Calculated properties

Formula; Space group; System; Method; Remark; E_f [eV]
HfZr5NbN7; R3m, rhombohedral; neutral v_Zr defect (site 2 of 5), relative to the pure elements, supercell of 42 atoms; DFT-LDA; doubtful: it includes the strain energy of another functional's geometry; 3.8